DFT results

## (1 0 0) CdCoOS surface in P4/nmm, No. 129, thickness t = 11.2 Å
DFT (PBEsol) results
net magnetization: 0.52 μB per atom

## (11-20) RuNi3Cu2 surface in P3m1, No. 156, thickness t = 6.3 Å
hybrid DFT (HSE06) results
net magnetization: 0.55 μB per atom

## Co8N in Fm-3m, (111) surface, 4.1 Å film
HISS results
remark: doubtful: the run may have ended in a false, metastable or unconverged electronic or spin state
net magnetization: 1.71 μB per atom

## (1 1 0) L21 Zr2TiAl surface, thickness t = 4.8 Å
hybrid DFT (HSE06) results
net magnetization: 1.03 μB per atom

## Cs2Fe4Sb3P in Amm2
HISS results
net magnetization: 1.23 μB per atom

## (10-10) Eu2PBr surface in R-3m, No. 166, thickness t = 7.3 Å
DFT (PBEsol) results
net magnetization: 3.50 μB per atom

## (1 0 0) ZrMnGe surface in I4/mmm, No. 139, thickness t = 11.3 Å
hybrid DFT (HSE06) results
net magnetization: 1.32 μB per atom

## (1 0 0) Mn2AlSi surface in I4/mmm, No. 139, thickness t = 5.6 Å
r²SCAN+rVV10 results
net magnetization: 1.57 μB per atom

## D019 MoCo3
HISS results
net magnetization: 1.46 μB per atom

## (1 0 0) Rh4Co5 surface in I4/mmm, No. 139, thickness t = 7.7 Å
hybrid DFT (HSE06) results
remark: doubtful: the run may have ended in a false, metastable or unconverged electronic or spin state
net magnetization: 1.61 μB per atom

## NaPrO2 in I41/amd, No. 141
TASK results
net magnetization: 0.50 μB per atom

## PdFe4Pt2 in Cm, No. 8
SCAN+rVV10 results
net magnetization: 1.86 μB per atom

## Fe4PdNi5 in Pmmm, No. 47
DFT (PBEsol) results
net magnetization: 1.42 μB per atom

## (1 0 0) Co2PtNi8 surface in C2/m, No. 12, thickness t = 18.4 Å
HSEsol results
net magnetization: 1.01 μB per atom

## (0 0 1) perovskite InCrO3 surface, thickness t = 7.7 Å
PBEsol+SOC results
remark: not the ground state
net magnetization: 0.60 μB per atom

## Co3Zn in R-3m, (10-10) surface, 4.3 Å film
hybrid DFT (HSE06) results
net magnetization: 1.40 μB per atom